First-principles data

Compound & Symmetry & Case & Functional & Remark & Result \\
\hline
alpha-Al$_2$O$_3$ & #167 & defect pair of a H interstitial and a vacant O site, charge +1, C2 symmetry, local vibrational mode: the highest of 3 & RPBE at r2SCAN's lattice & the H fills the vacancy & mode frequency (harmonic) 1284 cm⁻¹ \\
tetragonal BaTiO$_3$ with W replacing Ti at the 180° domain wall on (100) & - & a and b constrained to SrTiO$_3$ substrate values, total defect charge q = +2, defect at x, y, z = (0.5, 0.5, 0.5) in the non-polar parent phase cell, one per 65 Å² of wall area, no bowing or kinks during wall motion & r2SCAN on r2SCAN+rVV10 geometries & not checked against measurements & activation energy for motion of an equal area of pristine domain wall 0.312 eV \\